Simulation summary

Within SevenNet-0 (machine-learned potential), Ba₃GeO₅ (No. 140) is found to have a lowest q = 0 optical phonon frequency ν_opt (minus sign if imaginary) of -66.72 1/cm.